Calculations on CoPtAsO6 (P-31c) with r2SCAN+U yield a size of the spin moment per cobalt atom with spin-orbit interaction included of 2.72 Bohr magnetons, a size of the spin moment per platinum atom with spin-orbit interaction included of 0.17 Bohr magnetons and a net spin magnetisation including spin-orbit coupling of 3.90 μB per formula unit.
With r2SCAN+U, we obtain for Rb4CuHg3F12 (I4/mmm) a size of the spin moment per copper atom with spin-orbit interaction included of 0.79 Bohr magnetons and a net spin magnetisation including spin-orbit coupling of 1.00 μB per formula unit.
Calculations on Mg2FeTa2O8 (C2/c) with r2SCAN+U yield a size of the spin moment per iron atom with spin-orbit interaction included of 3.43 Bohr magnetons and a net spin magnetisation including spin-orbit coupling of 4.00 μB per formula unit.
With r2SCAN meta-GGA, we obtain for CdPuF5 (C2/c) a size of the spin moment per plutonium atom with spin-orbit interaction included of 4.19 Bohr magnetons and a net spin magnetisation including spin-orbit coupling of 4.86 μB per formula unit.
With r2SCAN+U, we obtain for Rb4CdNp3O12 (Im-3m) a size of the spin moment per neptunium atom with spin-orbit interaction included of 0.93 Bohr magnetons.
Calculations on LiCmMo2O8 (I-4) with r2SCAN meta-GGA yield a Cm spin moment magnitude (with SOC) of 6.30 Bohr magnetons.
With r2SCAN+rVV10, we obtain for Mn3RhTe8 (R-3m) a size of the spin moment per manganese atom with spin-orbit interaction included of 3.56 Bohr magnetons, a size of the spin moment per tellurium atom with spin-orbit interaction included of 0.16 Bohr magnetons and a net spin magnetisation including spin-orbit coupling of 8.94 μB per formula unit.
Calculations on Rb5Te2Cl2 (Cmce) with r2SCAN+rVV10 yield a size of the spin moment per tellurium atom with spin-orbit interaction included of 0.32 Bohr magnetons and a net spin magnetisation including spin-orbit coupling of 0.97 μB per formula unit.